Calculated properties

Calculations on calcium carbonate (space group Imm2) with DFT-LDA yield a computed band gap E_g of 4.78 eV. With DFT (PBEsol), we obtain for nickel monoaluminide (space group P3m1) a computed band gap E_g of 0.00 eV. Measurements on NiAl (CsCl structure, Pm-3m) find a band gap of 0 eV (metallic, no gap). Calculations on SnGe4O9 (space group C2) with r²SCAN+rVV10 yield a computed band gap E_g of 3.82 eV. With HSE06 hybrid DFT, we obtain for C15 NbCr2 (+1.5% biaxial strain in the (001) plane, other dimensions held) a computed band gap E_g of 0.00 eV. With DFT-LDA, we obtain for AuZn (space group Pmma) (on the lattice of AuAg) a computed band gap E_g of 0.00 eV. As measured, unstrained AuZn (CsCl type, Pm-3m) has a band gap of 0 eV (a metal, no gap). With HSE06 hybrid DFT, we obtain for TiZr3O8 (space group I-42m) a computed band gap E_g of 5.13 eV. With HSE06 hybrid DFT, we obtain for Ga3PO7 (space group R3m) a computed band gap E_g of 5.45 eV. Calculations on Ca3Sn2Cu2As4 (space group P-3m1) with DFT (PBEsol) yield a computed band gap E_g of 0.00 eV. Calculations on Pt3Ni2 (space group C2/m) with PBEsol+DMFT yield a computed band gap E_g of 0.00 eV. Calculations on chalcopyrite-type CuPN2 (+0.8% uniaxial strain along [001]) with DSH yield a computed band gap E_g of 4.12 eV. Calculations on Na2PtI6 (space group R-3) (-3% uniaxial strain along [11-20]) with rVV10 yield a computed band gap E_g of 0.85 eV. With HSE06 hybrid DFT, we obtain for Ga7Sb5As2 (space group R3m) (at 4 GPa) a computed band gap E_g of 0.34 eV. With revPBE0, we obtain for ZrSi2O6 (space group P-31m) a computed band gap E_g of 6.33 eV. Calculations on ScInBiO2 (space group I4mm) with DFT (PBEsol) yield a computed band gap E_g of 0.00 eV. With RS-DDH, we obtain for Zn6SeSTe4 (space group I222) (-0.8% biaxial strain in the (010) plane) a computed band gap E_g of 1.00 eV. With optB86b-vdW, we obtain for Co4SiGe (space group P4/mmm) a computed band gap E_g of 0.00 eV. With DFT-LDA, we obtain for InGa5Al2As8 (space group R3m) (remark: doubtful: the gap is so narrow that the bands may be crossed or inverted) a computed band gap E_g of 0.02 eV. Calculations on Ag4TiTe4 (space group I-42m) (-4.5% biaxial strain in the (110) plane, other dimensions held) with HSE06 hybrid DFT yield a computed band gap E_g of 1.49 eV. Calculations on AlSBr (space group Pmn21) with rVV10 yield a computed band gap E_g of 2.63 eV. Calculations on RbNa2BN2 (space group I4/mmm) with DD-r²SCANH yield a computed band gap E_g of 4.54 eV. With optB88-vdW, we obtain for La3SbBiAs (space group C2/c) (at 2 GPa) a computed band gap E_g of 0.00 eV. With HSE06 hybrid DFT, we obtain for La3Sn (space group Pm-3m) a computed band gap E_g of 0.00 eV. Calculations on Sb4S5 (space group P21) with SCAN yield a computed band gap E_g of 1.59 eV. Calculations on RuIn2 (space group P4/mmm) with HSE06 hybrid DFT yield a computed band gap E_g of 0.00 eV. Calculations on Sr3S2Se (space group P-3m1) with AM05 yield a computed band gap E_g of 2.41 eV. With HSE06 hybrid DFT, we obtain for Be3Mg2CdSe6 (space group C2) a computed band gap E_g of 3.37 eV. With r2SCAN meta-GGA, we obtain for Cs2NaLiTe2 (space group P-4m2) a computed band gap E_g of 2.72 eV. With optPBE-vdW, we obtain for copper(I) chromite (space group Cmcm) a computed band gap E_g of 1.29 eV. Experiment gives CuCrO2 (R-3m) a band gap of 3.2 eV. Calculations on K3Au3H4F2 (space group Cm) with HISS yield a computed band gap E_g of 3.82 eV. With HSE06+D3(BJ), we obtain for γ-indium(II) selenide (-2.4% uniaxial strain along [11-20]) a computed band gap E_g of 1.32 eV. When unstrained InSe (γ, R3m) is measured, the band gap is 1.25 eV (single crystal, 298 K, PL peak energy, exfoliated multilayer flake about 20 nm thick, photoluminescence). With HSE12, we obtain for TaPtZn2 (space group P4mm) a computed band gap E_g of 0.00 eV. With HSE06 hybrid DFT, we obtain for 2H-ScCuO2 (+2.25% shear strain between [0001] and [11-20]) a computed band gap E_g of 3.69 eV. As measured, unstrained ScCuO2 (phase not stated) has a band gap of 3.5 eV.